[r²SCAN+rVV10] hydroxylated α-cristobalite SiO2(101) (single silanols, 4.9 OH/nm²), band of the antisymmetric deformation of CH3 bonded to Si (6 modes per cell) at the reacting site before the step O-SiMe3* + HfCl4 → O-HfCl3* + SiMe3Cl (earlier: SiMe3(NMe2) binds at O-H and loses NMe2 as HNMe2), lateral cell size 1.6 nm² (remark: such values missed their lab check in r2SCAN+rVV10): harmonic wavenumber of the band's lowest mode = 1434 cm-1, harmonic wavenumber of the band's highest mode = 1465 cm-1, harmonic wavenumber (as seen by a field normal to the surface) = 1460 cm-1, harmonic wavenumber (as seen by a field parallel to the surface) = 1448 cm-1
[r²SCAN+rVV10] β-Si3N4(0001) functionalized with NH2 at 6.0/nm² and NH at 6.0/nm², band of the symmetric N-H stretch of weakly hydrogen-bonded NH2 bonded to Si (2 modes per cell) at the reacting site after the step N-MoF5* + NH3 → N-MoF4(NH2)* + HF (earlier: MoF6 binds at N-H and loses F as HF; one surface proton had also moved), lateral cell size 1.5 nm² (remark: such values missed their lab check in r2SCAN+rVV10; the product may have lower forms): harmonic wavenumber of the band's lowest mode = 3494 cm-1, harmonic wavenumber of the band's highest mode = 3510 cm-1